{"formula": "AlFeNiTa", "sg": "F-43m, #216", "xc": "r²SCAN", "shear elastic modulus [GPa]": 105, "elastic modulus [GPa]": 269, "Poisson's ratio": 0.28, "density [g/cm³]": 10.2, "bulk modulus of elasticity [GPa]": 203, "universal anisotropy index A^U": 0.38}
{"formula": "Y2ZnAl3", "sg": "P63/mmc", "xc": "r²SCAN", "interband ε_2 at 3 eV": 17, "interband ε_2 at 5 eV": 8.2}